First-principles data

r2SCAN+rVV10 gives Ta2NiIrPt2Zn2 (#21) a volume of 14.5 Å³/atom.

PET-MAD-S 1.6 (machine-learned potential) gives La2ZnAl3 (#166) an elastic constant C44 of 38.24 GPa, a Poisson's ratio (Hill average) of 0.270, a longitudinal speed of sound in a polycrystal of 4.285 km/s, a transverse speed of sound in a polycrystal of 2.406 km/s and an elastic Debye temperature of 284.3 K.

SCAN predicts that Ca3IrAl3Si2 (#189) has a volume of 19.6 Å³/atom.

r2SCAN gives In6PAs4Sb (P3m1) a volume of 29.1 Å³/atom.

SevenNet-l3i5 (machine-learned potential) gives Li2BaSrAs2 (#164) an energy of formation of -1.02 eV/atom.

HSE06 predicts that SnTiGe2Te2 (#99) (+2.4% uniaxial strain along [001]) has a lowest optical phonon at the zone centre (negative if imaginary) of 25.66 cm⁻¹.

r2SCAN predicts that MgZnS2 (Pmc21) has a calculated band gap of 3.32 eV.

HSE06 predicts that TiCr2 (Fd-3m) (+0.5% uniaxial strain along [111]) has a density of states within about 0.2 eV of the Fermi level of 0.330 states/eV per atom, an energy relative to the unstrained cell of 0.253 meV/atom and a uniaxial stress, positive in tension of 1.280 GPa.

r2SCAN+rVV10 predicts that Ge2PtSe3S3 (#8) has a mean electron mass of 0.45 m_e.

PBEsol gives RuB2 (#59) (+0.5% biaxial strain in the (100) plane) a density of states within about 0.2 eV of the Fermi level of 0.210 states/eV per atom, an energy relative to the unstrained cell of 0.906 meV/atom and a mean in-plane stress, positive in tension of 3.383 GPa.

PBEsol gives scheelite SrWO4 (+0.75% uniaxial strain along [110]) a volume of 14.4 Å³/atom.

PBEsol gives ScTiB4 (Immm) a volume of 9.1 Å³/atom.